Formula; Case; Functional; Remark; Result
m-O₂Zr; V_O-Hᵢ associate, charge -2, spin 1/2, on the O site with 4 Zr at a mean 2.21 Å, about C1 symmetry, nucleus: Zr with 6 O at 2.11 to 2.29 Å, with the most spin; hybrid DFT (HSE06); not checked against measurements; "quadrupole coupling eQVzz/h of ⁹¹Zr -29.2 MHz; field-gradient asymmetry η 0.37"
cyclo[C(CHCH₂)CHCHCHCH] ring on the Ru/Si termination of CsCl-type RuSi(110); -; rev-vdW-DF2; -; "shortest bond from adsorbate C to surface Ru 2.29 Å; longest C-C bond length within the adsorbate 1.48 Å"